DFT results

Calculations on C10H12N2O5 (space group #4) with r²SCAN+rVV10 yield a nearest neighbours (H–O) of 0.98 Å, a nearest neighbours (C–H) of 1.08 Å, a nearest neighbours (C–O) of 1.24 Å and a nearest neighbours (C–N) of 1.29 Å.
Calculations on NaMo3O8 (space group #12) with r²SCAN+U yield a nearest neighbours (Mo–O) of 1.71 Å and a nearest neighbours (Na–O) of 2.41 Å.